DFT results

LDA gives monoclinic (P21/c) ZrO2 with Nd on 6.25% of the cation sites and compensating vacancies on 1.56% of the O sites (clamped to the polar phase's (001) plane at +2% biaxial strain, in its own lowest orientation, one quasi-random Zr30Nd2O63 cell) (remark: not checked against measurements) a mean static dielectric constant at fixed strain of 19.6, a static out-of-plane κ at fixed strain, long and twofold axes in the film plane of 22.2, a mean electronic dielectric constant of 5.21, a minimum principal value of the static relative permittivity tensor at fixed strain of 16.6, an ε_2^S (static, ε_1^S ≤ ε_2^S ≤ ε_3^S, principal values) of 19.9 and an ε_max^S (static, largest principal value) of 22.3.

HSE06 predicts that tetragonal (P42/nmc) HfO2 with La on 6.25% of the cation sites, Al on 6.25% of the cation sites and compensating vacancies on 3.12% of the O sites (stress-free, one quasi-random Hf28La2Al2O62 cell) (remark: the same calculation in r2SCAN+rVV10 missed its lab check; the tetragonal cell is distorted, and is tetragonal only on average) has a mean static dielectric constant at fixed strain of 25.1, a minimum principal value of the static relative permittivity tensor at fixed strain of 22.5, an ε_2^S (static, ε_1^S ≤ ε_2^S ≤ ε_3^S, principal values) of 25.9 and an ε_max^S (static, largest principal value) of 26.8.

r2SCAN predicts that polar o-HfO2 with 12.5% of the cations replaced by Gd and 3.12% of the O sites left vacant as compensation ((111) film at -2% biaxial strain, one quasi-random Hf28Gd4O62 cell) (remark: not checked against measurements) has a mean static dielectric constant at fixed strain of 21.4, a film k value (static, out-of-plane, fixed strain) of 22.7, a mean electronic dielectric constant of 4.61, a static relative permittivity ε_r along the long axis a at constant strain of 19.2, a κ along b (static, fixed strain) of 22.3 and a polar-axis (c) static dielectric constant, strain-clamped of 22.8.

r2SCAN+rVV10 predicts that m-ZrO2 (P21/c) with 12.5 cat.% Si filling consecutive cation layers one by one along the polar phase's a axis (stress-free, Zr28Si4O64 cell) (remark: the monoclinic phase is strongly distorted) has a mean static dielectric constant at fixed strain of 19.4, a minimum principal value of the static relative permittivity tensor at fixed strain of 15.7, an ε_2^S (static, ε_1^S ≤ ε_2^S ≤ ε_3^S, principal values) of 20.5 and an ε_max^S (static, largest principal value) of 21.8.

r2SCAN predicts that Ca-doped tetragonal (P42/nmc) ZrO2 with Ca on 3.12% of cation sites and compensating vacancies on 1.56% of O sites (clamped to the polar phase's (111) plane at +1% biaxial strain, in its own lowest orientation, one quasi-random Zr31CaO63 cell) (remark: the same calculation in r2SCAN+rVV10 missed its lab check) has a mean static dielectric constant at fixed strain of 55.8, a static permittivity normal to the film at fixed strain, with its fourfold axis at about 55° to the film's normal of 38.7, a minimum principal value of the static relative permittivity tensor at fixed strain of 19.6, an ε_2^S (static, ε_1^S ≤ ε_2^S ≤ ε_3^S, principal values) of 51.4 and an ε_max^S (static, largest principal value) of 96.4.

r2SCAN predicts that polar orthorhombic (space group No. 29) ZrO2 co-substituted with Al (6.25% of cation sites) and Si (3.12% of cation sites) plus compensating O-site vacancies (1.56% of O sites) (stress-free, one quasi-random Zr29Al2SiO63 cell) (remark: the polar phase is strongly distorted) has a mean static dielectric constant at fixed strain of 30.8, a static relative permittivity ε_r along the long axis a at constant strain of 20.6, a κ along b (static, fixed strain) of 31.1 and a polar-axis (c) static dielectric constant, strain-clamped of 40.8.

r2SCAN gives P21/c ZrO2 with 3.12% of the cations replaced by Sr, charge-balanced by O vacancies at 1.56% site concentration (stress-free, one quasi-random Zr31SrO63 cell) a mean static dielectric constant at fixed strain of 20.3, a minimum principal value of the static relative permittivity tensor at fixed strain of 16.9, an ε_2^S (static, ε_1^S ≤ ε_2^S ≤ ε_3^S, principal values) of 21.4 and an ε_max^S (static, largest principal value) of 22.6.

LDA gives Sc-doped tetragonal (P42/nmc) Hf0.5Zr0.5O2 with Sc on 6.25% of cation sites and compensating vacancies on 1.56% of O sites (stress-free, one quasi-random Hf15Zr15Sc2O63 cell) (remark: the same calculation in r2SCAN+rVV10 missed its lab check; functionals disagree widely) a mean static dielectric constant at fixed strain of 43.6, a minimum principal value of the static relative permittivity tensor at fixed strain of 20.6, an ε_2^S (static, ε_1^S ≤ ε_2^S ≤ ε_3^S, principal values) of 54.6 and an ε_max^S (static, largest principal value) of 55.5.

PBEsol gives a superlattice of alternating rutile TiO2 and HfO2 layers in the (110) orientation (2 and 1 cation planes in turn, stress-free, space group P-1, the ideal rutile cell's axes a ≤ b, single domain at 0 K and fixed strain) (remark: the same calculation in r2SCAN+rVV10 missed its lab check; the rutile cell can't hold a distortion that may lower it; undoped rutile TiO2 comes out much too soft) an avg. static dielectric constant κ of 73.5, an out-of-plane static relative permittivity of 65.8, a zero-frequency relative permittivity along a of 46.5, a b-axis static dielectric constant of 48.6 and a static dielectric tensor component ε_cc of 125.

PBEsol predicts that polar orthorhombic (space group No. 29) HfO2 co-substituted with Gd (6.25% of cation sites) and Ti (3.12% of cation sites) plus compensating O-site vacancies (1.56% of O sites) (stress-free, one quasi-random Hf29Gd2TiO63 cell) has a mean static dielectric constant at fixed strain of 23.9, a static relative permittivity ε_r along the long axis a at constant strain of 20.5, a κ along b (static, fixed strain) of 25.4 and a polar-axis (c) static dielectric constant, strain-clamped of 25.9.

LDA predicts that rutile TiO2 with 2 Ti replaced by Gd and 1 oxygen vacancy in a supercell of 8 formula units (lowest arrangement found, stress-free, space group C2, the ideal rutile cell's axes a ≤ b, single domain at 0 K and fixed strain) (remark: the same calculation in r2SCAN+rVV10 missed its lab check; undoped rutile TiO2 comes out much too soft) has an avg. static dielectric constant κ of 34.3, a zero-frequency relative permittivity along a of 26.7, a b-axis static dielectric constant of 26.7 and a static dielectric tensor component ε_cc of 49.6.

HSE06 gives Zr-substituted HfO2 with the tetragonal P42/nmc structure and an Zr cation fraction of 25% (stress-free, one quasi-random Hf24Zr8O64 cell) (remark: the same calculation in r2SCAN+rVV10 missed its lab check; functionals disagree widely) a mean static dielectric constant at fixed strain of 71.1, a minimum principal value of the static relative permittivity tensor at fixed strain of 17.5, an ε_2^S (static, ε_1^S ≤ ε_2^S ≤ ε_3^S, principal values) of 97.4 and an ε_max^S (static, largest principal value) of 98.3.

LDA predicts that tetragonal (P42/nmc) HfO2 with Si on 6.25% of the cation sites (clamped to the polar phase's (001) plane at -2% biaxial strain, in its own lowest orientation, one quasi-random Hf30Si2O64 cell) (remark: the same calculation in r2SCAN+rVV10 missed its lab check; the tetragonal cell is distorted, and is tetragonal only on average) has a mean static dielectric constant at fixed strain of 38.9, an out-of-plane static permittivity at constant strain, with the four-fold axis perpendicular to the film of 30.7, a minimum principal value of the static relative permittivity tensor at fixed strain of 18.9, an ε_2^S (static, ε_1^S ≤ ε_2^S ≤ ε_3^S, principal values) of 25.7 and an ε_max^S (static, largest principal value) of 72.0.

r2SCAN+rVV10 gives P21/c ZrO2 with 6.25% of the cations replaced by Y, charge-balanced by O vacancies at 1.56% site concentration (clamped to the polar phase's (001) plane at +1% biaxial strain, in its own lowest orientation, one quasi-random Zr30Y2O63 cell) (remark: not checked against measurements) a mean static dielectric constant at fixed strain of 20.0, a clamped out-of-plane static dielectric constant with the long axis normal to the film and the 2-fold axis in-plane of 16.8, a mean electronic dielectric constant of 4.81, a minimum principal value of the static relative permittivity tensor at fixed strain of 16.5, an ε_2^S (static, ε_1^S ≤ ε_2^S ≤ ε_3^S, principal values) of 21.4 and an ε_max^S (static, largest principal value) of 22.0.

r2SCAN+rVV10 with PBEsol's Born charges and ε∞ gives perovskite-type SrTiO3 in which calcium replaces 4 of the strontium atoms in 8 formula units (one quasi-random cell, (110) film at +2% biaxial strain, space group P1, pseudocubic axes a ≤ b, single domain at 0 K and fixed strain) (remark: this method missed its lab check; the perovskite cell's tilts and polarity may come from its cation order; for one orientation of the dopants; the cell is polar, so this may be a frozen ferroelectric's response; omits the quantum motion that keeps real SrTiO3 non-polar) an avg. static dielectric constant κ of 111, a static dielectric constant perpendicular to the film of 95.5, a zero-frequency relative permittivity along a of 150, a b-axis static dielectric constant of 43.3 and a static dielectric tensor component ε_cc of 141.

LDA gives monoclinic (P21/c) Hf0.5Zr0.5O2 with Zn on 3.12% of the cation sites and compensating vacancies on 1.56% of the O sites (stress-free, one quasi-random Zr16Hf15ZnO63 cell) a mean static dielectric constant at fixed strain of 18.3, a minimum principal value of the static relative permittivity tensor at fixed strain of 15.2, an ε_2^S (static, ε_1^S ≤ ε_2^S ≤ ε_3^S, principal values) of 19.1 and an ε_max^S (static, largest principal value) of 20.6.

LDA gives Y- and W-codoped o-Hf0.5Zr0.5O2 (Pca2₁), Y at 12.5% and W at 6.25% of the cation sublattice (stress-free, one quasi-random Hf13Zr13Y4W2O64 cell) a mean static dielectric constant at fixed strain of 24.2, a static relative permittivity ε_r along the long axis a at constant strain of 20.7, a κ along b (static, fixed strain) of 27.0 and a polar-axis (c) static dielectric constant, strain-clamped of 25.0.

HSE06 gives Ge-substituted ZrO2 (monoclinic, P21/c) with a Ge cation fraction of 6.25% (stress-free, one quasi-random Zr30Ge2O64 cell) a mean static dielectric constant at fixed strain of 19.2, a minimum principal value of the static relative permittivity tensor at fixed strain of 16.7, an ε_2^S (static, ε_1^S ≤ ε_2^S ≤ ε_3^S, principal values) of 19.7 and an ε_max^S (static, largest principal value) of 21.3.

r2SCAN predicts that tetragonal (P42/nmc) ZrO2 with uncompensated O vacancies on 6.25% of the O sites (stress-free, Zr32O60 cell) (remark: the same calculation in r2SCAN+rVV10 missed its lab check) has a mean static dielectric constant at fixed strain of 48.5, a minimum principal value of the static relative permittivity tensor at fixed strain of 19.1, an ε_2^S (static, ε_1^S ≤ ε_2^S ≤ ε_3^S, principal values) of 62.8 and an ε_max^S (static, largest principal value) of 63.6.

PBEsol gives TiO2:In,H (rutile, 2 In_Ti + 2 H_i in 8 f.u.) (lowest arrangement found, stress-free, space group Ima2, the ideal rutile cell's axes a ≤ b, single domain at 0 K and fixed strain) (remark: the same calculation in r2SCAN+rVV10 missed its lab check; undoped rutile TiO2 comes out much too soft) an avg. static dielectric constant κ of 43.6, a zero-frequency relative permittivity along a of 42.3, a b-axis static dielectric constant of 42.3 and a static dielectric tensor component ε_cc of 46.1.

PBEsol predicts that rutile-phase TiO2 containing 1 Mg and 1 W in place of Ti atoms per 8 formula units (lowest arrangement found, stress-free, space group P1, the ideal rutile cell's axes a ≤ b, single domain at 0 K and fixed strain) (remark: the same calculation in r2SCAN+rVV10 missed its lab check; the cell is polar, so this may be a frozen ferroelectric's response; undoped rutile TiO2 comes out much too soft) has an avg. static dielectric constant κ of 97.8, a zero-frequency relative permittivity along a of 91.2, a b-axis static dielectric constant of 106 and a static dielectric tensor component ε_cc of 96.3.

r2SCAN+rVV10 with PBEsol's Born charges and ε∞ gives rutile-phase TiO2 containing 1 Ba and 2 Ta in place of Ti atoms per 16 formula units (lowest arrangement found, stress-free, space group P1, the ideal rutile cell's axes a ≤ b, single domain at 0 K and fixed strain) (remark: this method missed its lab check; the rutile cell is partly reconstructed; the rutile cell can't hold a distortion that may lower it; the cell is polar, so this may be a frozen ferroelectric's response; undoped rutile TiO2 comes out much too soft) an avg. static dielectric constant κ of 129, a zero-frequency relative permittivity along a of 99.8, a b-axis static dielectric constant of 115 and a static dielectric tensor component ε_cc of 172.

r2SCAN+rVV10 gives polar o-ZrO2 with 6.25% of the cations replaced by Sr and 3.12% of the O sites left vacant as compensation ((001) film at -2% biaxial strain, one quasi-random Zr30Sr2O62 cell) (remark: not checked against measurements) a mean static dielectric constant at fixed strain of 24.0, a film k value (static, out-of-plane, fixed strain) of 28.3, a mean electronic dielectric constant of 4.94, a static relative permittivity ε_r along the long axis a at constant strain of 20.6, a κ along b (static, fixed strain) of 23.2 and a polar-axis (c) static dielectric constant, strain-clamped of 28.3.

PBEsol gives P21/c ZrO2 with 12.5% of the cations replaced by Yb, charge-balanced by O vacancies at 3.12% site concentration (stress-free, one quasi-random Zr28Yb4O62 cell) a mean static dielectric constant at fixed strain of 19.6, a minimum principal value of the static relative permittivity tensor at fixed strain of 16.6, an ε_2^S (static, ε_1^S ≤ ε_2^S ≤ ε_3^S, principal values) of 20.7 and an ε_max^S (static, largest principal value) of 21.5.

PBEsol predicts that Ce-substituted ZrO2 (monoclinic, P21/c) with a Ce cation fraction of 6.25% (clamped to the polar phase's (111) plane at +3% biaxial strain, in its own lowest orientation, one quasi-random Zr30Ce2O64 cell) (remark: not checked against measurements) has a mean static dielectric constant at fixed strain of 23.5, a static κ normal to the film at fixed strain, with the long axis about 55° and the 2-fold axis about 55° off the film normal and the normal in the obtuse angle of 23.6, a mean electronic dielectric constant of 5.61, a minimum principal value of the static relative permittivity tensor at fixed strain of 19.4, an ε_2^S (static, ε_1^S ≤ ε_2^S ≤ ε_3^S, principal values) of 24.6 and an ε_max^S (static, largest principal value) of 26.5.

r2SCAN+rVV10 with PBEsol's Born charges and ε∞ gives a (111) superlattice of perovskite SrTiO3 and LaAlO3 (3 and 1 cation planes in turn, stress-free, space group P1, pseudocubic axes a ≤ b ≤ c, single domain at 0 K and fixed strain) (remark: this method missed its lab check; a very soft mode makes the permittivity uncertain normal to the layers; the cell is polar, so this may be a frozen ferroelectric's response; omits the quantum motion that keeps real SrTiO3 non-polar) an avg. static dielectric constant κ of 66.3, an out-of-plane static relative permittivity of 70.4, a zero-frequency relative permittivity along a of 62.8, a b-axis static dielectric constant of 69.3 and a static dielectric tensor component ε_cc of 66.8.

r2SCAN+rVV10 with PBEsol's Born charges and ε∞ gives perovskite-type SrTiO3 in which zirconium replaces 3 of the titanium atoms in 8 formula units (one quasi-random cell, stress-free, space group P1, pseudocubic axes a ≤ b ≤ c, single domain at 0 K and fixed strain) (remark: this method missed its lab check; the cell is polar, so this may be a frozen ferroelectric's response; omits the quantum motion that keeps real SrTiO3 non-polar) an avg. static dielectric constant κ of 67.9, a zero-frequency relative permittivity along a of 72.5, a b-axis static dielectric constant of 73.0 and a static dielectric tensor component ε_cc of 58.2.

LDA gives P21/c-phase ZrO2 with an uncompensated oxygen-vacancy concentration of 3.12% of oxygen sites (clamped to the polar phase's (001) plane at -2% biaxial strain, in its own lowest orientation, Zr32O62 cell) (remark: not checked against measurements; the gap is narrow, which makes responses unsure) a mean static dielectric constant at fixed strain of 19.4, a clamped out-of-plane static dielectric constant with the long axis normal to the film and the 2-fold axis in-plane of 16.2, a mean electronic dielectric constant of 6.21, a minimum principal value of the static relative permittivity tensor at fixed strain of 16.1, an ε_2^S (static, ε_1^S ≤ ε_2^S ≤ ε_3^S, principal values) of 20.4 and an ε_max^S (static, largest principal value) of 21.7.

LDA predicts that Pca2₁ ZrO2 with 6.25% Ce on the cation sites (stress-free, one quasi-random Zr30Ce2O64 cell) has a mean static dielectric constant at fixed strain of 26.0, a static relative permittivity ε_r along the long axis a at constant strain of 22.2, a κ along b (static, fixed strain) of 27.8 and a polar-axis (c) static dielectric constant, strain-clamped of 27.8.

r2SCAN predicts that tetragonal (P42/nmc) Hf0.25Zr0.75O2 with Sr on 3.12% of the cation sites and compensating vacancies on 1.56% of the O sites (stress-free, one quasi-random Zr24Hf7SrO63 cell) (remark: the same calculation in r2SCAN+rVV10 missed its lab check; the tetragonal cell is distorted, and is tetragonal only on average) has a mean static dielectric constant at fixed strain of 40.5, a minimum principal value of the static relative permittivity tensor at fixed strain of 25.2, an ε_2^S (static, ε_1^S ≤ ε_2^S ≤ ε_3^S, principal values) of 45.8 and an ε_max^S (static, largest principal value) of 50.5.

r2SCAN+rVV10 gives the P21/c phase of HfO2 (clamped to the polar phase's (011) plane at 0% biaxial strain, in its own lowest orientation) (remark: not checked against measurements) a mean static dielectric constant at fixed strain of 22.7, a static permittivity normal to the film (at fixed strain, with its long axis at about 45° to the film's normal, its twofold axis in the film's plane and the normal within its acute angle) of 18.3, a mean electronic dielectric constant of 4.58, a minimum principal value of the static relative permittivity tensor at fixed strain of 15.6, an ε_2^S (static, ε_1^S ≤ ε_2^S ≤ ε_3^S, principal values) of 23.9 and an ε_max^S (static, largest principal value) of 28.5.

PBEsol gives lanthanum–cerium co-doped tetragonal ZrO2 (P42/nmc), on 6.25% and 3.12% of cation sites respectively, with 1.56% of O sites vacant as compensation (stress-free, one quasi-random Zr29La2CeO63 cell) (remark: the same calculation in r2SCAN+rVV10 missed its lab check) a mean static dielectric constant at fixed strain of 45.1, a minimum principal value of the static relative permittivity tensor at fixed strain of 26.1, an ε_2^S (static, ε_1^S ≤ ε_2^S ≤ ε_3^S, principal values) of 47.8 and an ε_max^S (static, largest principal value) of 61.4.